Simulation summary

* MgCaCs2F6 (space group #166): r²SCAN0 cell volume per atom 17.1 Å³/atom